Calculated properties

Calculations on the (111) face of rubidium zirconium bromide (Rb₂ZrBr₆) (No. 225) (6.1 Å film) with r²SCAN yield an E_vac − E_CBM of 3.43 eV.

Calculations on the (001) face of calcium tungsten oxide (Ca₂WO₅) (No. 5) (16.1 Å film) with HSE06 yield a surface energy σ of 0.64 J/m^2.

Calculations on a Si dopant on an Al site in L21 Co₂FeAl (1 in 8) with r²SCAN yield a length of lattice vector a of 5.650 Å, an average nearest-neighbor distance at the 8-coordinate dopant site of 2.404 Å and a ΔV_atom/V_atom of -0.460 %.

Calculations on zirconium chromium tantalum carbide (ZrCrTa₂C₄) (No. 12) with HSE06 yield a net magnetic moment μ of 0.31 μB/atom.

Calculations on magnesium tin fluoride (MgSnF₆) (No. 148) with HSE06 yield a computed widest gap in the density of states around E_F of 7.697 eV and a computed energy gap between occupied and unoccupied states of 7.697 eV.

Calculations on Li substituting for Ag (next to 10 Ag and 2 Al) in Ag2Al (P2/m) (1 in 16) with OFR2 (remark: doubtful: it includes the strain energy of another functional's geometry) yield a substitution energy of -0.57 eV.

With PET-OMat-S (machine-learned potential), we obtain for an In dopant on a Ge site (next to 1 Ge and 3 Sn) in Sn₅Ge₅Si₂ (No. 6) (1 in 10) a substitution energy of 0.48 eV.

With r2SCAN+rVV10, we obtain for the (100) orthorhombic perovskite YInO₃ surface (5.8 Å film) a VBM depth below vacuum of 5.93 eV.

With PBEsol, we obtain for a neutral vacant Rb site (site 1 of 3) in Cs-Rb-Cd-Sn compound CsRb₃Cd₂Sn₂ (No. 6) (32-atom cell, from the pure elements) an E_form of 1.15 eV.

Calculations on the neutral C self-interstitial in scandium titanium indium carbide (ScTi₂InC) (No. 123) (30-atom cell) with r²SCAN yield a DOS within ~0.4 eV of E_F of 0.574 states/eV per atom.

Calculations on Cr substituting for Hf in Hf2Ge (I4/mcm) (1 in 16) with r²SCAN (remark: doubtful) yield a substitution energy of 1.91 eV.

Calculations on the (10-10) face of strontium calcium oxide (SrCa₂O₃) (No. 164) (9.0 Å film) with r²SCAN yield an E_vac − E_CBM of 2.27 eV.